{"compound": "a-HfO2 with an OH site density of 6.7 sites/nm²", "system": "reaction [C2H2N3]* + HfCp(NMe2)3 → NMe2* + [C2H2N3]Hf(C5H5)(NMe2)2* (HfCp(NMe2)3 = (cyclopentadienyl)tris(dimethylamido)hafnium) at a full inhibitor layer of 1,2,4-triazole (bound by triazole + OH* → C2H2N3* + H2O; 4.2 per nm²), A = 1.19 nm², P = 10 Pa", "method": "transition-state theory on HSE06-D3(BJ)//r2SCAN+rVV10", "remark": "not checked against measurements; an unconfirmed saddle; one patch of a glass that a learned potential made; with estimated vibrations", "Arrhenius activation energy at 250 °C, relative to the adsorbed state [eV]": 2.01, "log k (base 10, k in s⁻¹) for the surface reaction from the adsorbed state at 250 °C": -6.3, "log10 of the backward rate constant (s⁻¹) at 250 °C": -2.6, "log10 of the forward rate per site in s⁻¹ at 250 °C, ignoring the reverse reaction": -17.8}
{"compound": "bare W(110)", "system": "reaction C6H6N* + H2O → aniline + OH* at a full inhibitor layer of aniline (bound by aniline → C6H6N* + ½ H2; 2.7 per nm²), 1.48 nm² cell, gas at 10 Pa", "method": "transition-state theory on r2SCAN+rVV10", "remark": "this method missed its lab check on layers' densities and losses", "Arrhenius activation energy at 250 °C, relative to the adsorbed state [eV]": 0.33, "lg(A/s⁻¹) for the forward reaction of the adsorbed reactant, T = 250 °C": 11.1, "log k (base 10, k in s⁻¹) for the surface reaction from the adsorbed state at 250 °C": 7.9, "log10 of the backward rate constant (s⁻¹) at 250 °C": 4.7, "activation energy from the local Arrhenius slope for gaseous product desorption at 250 °C [eV]": 2.63, "log10(ν_des / s⁻¹) of the gaseous product at 250 °C": 19.9}
{"compound": "amorphous SiO2 with 4.1 OH per nm²", "system": "reaction O-[C3H9Si]* + Si(NCO)4 → O-Si(NCO)3* + [C3H9Si]NCO at a full inhibitor layer of (dimethylamino)trimethylsilane (bound by SiMe3(NMe2) + H* → SiC3H9* + C2H7N; 2.8 per nm²), 1.45 nm² cell, gas at 10 Pa", "method": "transition-state theory on optB88-vdW//r2SCAN+rVV10", "remark": "not checked against measurements; an unconfirmed saddle; one patch of a glass that a learned potential made; the slab has a lower form; with estimated vibrations", "Arrhenius activation energy at 250 °C, relative to the adsorbed state [eV]": 2.42, "log k (base 10, k in s⁻¹) for the surface reaction from the adsorbed state at 250 °C": -13.3, "log10 of the backward rate constant (s⁻¹) at 250 °C": -10.9, "log10 of the fraction of impinging molecules that react at 250 °C": -22.8}
{"compound": "bare Ru(0001)", "system": "reaction HfCp(NMe2)3 → C11H22HfN3* + H* (by C-H scission; HfCp(NMe2)3 = (cyclopentadienyl)tris(dimethylamido)hafnium) at a full inhibitor layer of octylphosphonic acid (bound by OctPO3H2 → PC8H18O3* + ½ H2; 5.7 per nm²), 1.57 nm² cell, gas at 10 Pa", "method": "transition-state theory on r2SCAN+rVV10", "remark": "not checked against measurements; a structure isn't fully relaxed; a surface atom is drawn up, over an unknown barrier; from a constrained structure, not a true saddle; with estimated vibrations", "Arrhenius activation energy at 250 °C, relative to the adsorbed state [eV]": 8.82, "lg(A/s⁻¹) for the forward reaction of the adsorbed reactant, T = 250 °C": 8.4, "log k (base 10, k in s⁻¹) for the surface reaction from the adsorbed state at 250 °C": -76.6, "log10 of the fraction of impinging molecules that react at 250 °C": -92.0}
{"compound": "bare (111) face of copper", "system": "reaction Mo(PhEt)2 → C16H19Mo* + H* (by C-H scission; Mo(PhEt)2 = bis(ethylbenzene)molybdenum), A = 1.48 nm², P = 10 Pa", "method": "transition-state theory on r2SCAN+rVV10", "remark": "this method missed its lab check on sticking probabilities; crowded by its periodic images; the adsorbed molecule is an ion; the path was followed in a higher electronic state; the saddle may be that of another motion; with estimated vibrations", "Arrhenius activation energy at 250 °C, relative to the adsorbed state [eV]": 1.57, "lg(A/s⁻¹) for the forward reaction of the adsorbed reactant, T = 250 °C": 13.2, "log k (base 10, k in s⁻¹) for the surface reaction from the adsorbed state at 250 °C": -1.9}
{"compound": "bare (0001) face of cobalt", "system": "reaction C2H3O2* + H2O → AcOH + OH* at a full inhibitor layer of acetic acid (bound by AcOH → C2H3O2* + ½ H2; 6.8 per nm²), A = 1.47 nm², P = 10 Pa", "method": "transition-state theory on r2SCAN+rVV10", "remark": "this method missed its lab check on layers' densities and losses; an upper limit; from a constrained structure, not a true saddle; with estimated vibrations", "Arrhenius activation energy at 250 °C, relative to the adsorbed state [eV]": 0.67, "lg(A/s⁻¹) for the forward reaction of the adsorbed reactant, T = 250 °C": 15.2, "log k (base 10, k in s⁻¹) for the surface reaction from the adsorbed state at 250 °C": 8.7, "log10 of the fraction of impinging molecules that react at 250 °C": -2.7}
{"compound": "bare TiN(100)", "system": "reaction MoO2Br2 → MoO2Br* + Br* at a full inhibitor layer of acetylacetone (enol) (bound by Hacac → C5H7O2* + ½ H2; 3.4 per nm²), less one molecule per cell,, 1.78 nm² cell, gas at 10 Pa", "method": "transition-state theory on optB88-vdW//r2SCAN+rVV10", "remark": "not checked against measurements; from a constrained structure, not a true saddle; the adsorbed precursor is ionized, so this holds only at about one per cell; the top may be a constrained point on the way into the layer; with estimated vibrations", "Arrhenius activation energy at 400 °C, relative to the adsorbed state [eV]": 0.20, "log k (base 10, k in s⁻¹) for the surface reaction from the adsorbed state at 400 °C": 10.0}
{"compound": "amorphous MoO3 with 4.1 OH per nm² (a model of molybdenum's native oxide), carrying the product of O-H* + MoO2(acac)2 → O-MoO2(acac)* + Hacac", "system": "reaction MoO2(acac)* + H2 → (MoO2(acac)·H2)* (with its H-H bond parted), A = 1.46 nm², P = 10 Pa", "method": "transition-state theory on optB88-vdW//r2SCAN+rVV10", "remark": "not checked against measurements; from a constrained structure, not a true saddle; one patch of a glass that a learned potential made; the precursor's own reaction is doubtful; with estimated vibrations", "Arrhenius activation energy at 250 °C, relative to the adsorbed state [eV]": 1.85, "log k (base 10, k in s⁻¹) for the surface reaction from the adsorbed state at 250 °C": -6.6, "log10 of the backward rate constant (s⁻¹) at 250 °C": -1.6, "log10 of the fraction of impinging molecules that react at 250 °C": -18.6}
{"compound": "Mo(110) with a (2×1) overlayer of 0.5 ML O in threefold hollow sites", "system": "reaction [C4H9S]* + Hf(NMe2)4 → NMe2* + [C4H9S]Hf(NMe2)3 (Hf(NMe2)4 = tetrakis(dimethylamido)hafnium) at a full inhibitor layer of butanethiol (bound by BuSH → C4H9S* + ½ H2; 5.0 per nm²), A = 1.82 nm², P = 10 Pa", "method": "transition-state theory on r2SCAN+rVV10", "remark": "not checked against measurements; from a constrained structure, not a true saddle; with estimated vibrations", "Arrhenius activation energy at 250 °C, relative to the adsorbed state [eV]": 3.74, "lg(A/s⁻¹) for the forward reaction of the adsorbed reactant, T = 250 °C": 7.8, "log k (base 10, k in s⁻¹) for the surface reaction from the adsorbed state at 250 °C": -28.2, "log10 of the fraction of impinging molecules that react at 250 °C": -41.5}
{"compound": "a-Al2O3 with an OH site density of 7.2 sites/nm²", "system": "reaction O-H* + MoO2Cl2 → O-MoO2Cl* + HCl at a full inhibitor layer of (dimethylamino)dimethyl(3,3,3-trifluoropropyl)silane (bound by SiMe2(C2H4CF3)(NMe2) + H* → SiC5H10F3* + C2H7N; 1.8 per nm²), less one molecule per cell,, A = 1.11 nm², P = 10 Pa", "method": "transition-state theory on optB88-vdW//r2SCAN+rVV10", "remark": "not checked against measurements; one patch of a glass that a learned potential made; the slab has a lower form; with estimated vibrations", "Arrhenius activation energy at 400 °C, relative to the adsorbed state [eV]": 0.82, "log k (base 10, k in s⁻¹) for the surface reaction from the adsorbed state at 400 °C": 7.1, "log10 of the backward rate constant (s⁻¹) at 400 °C": 10.8, "log10 of the fraction of impinging molecules that react at 400 °C": -0.1}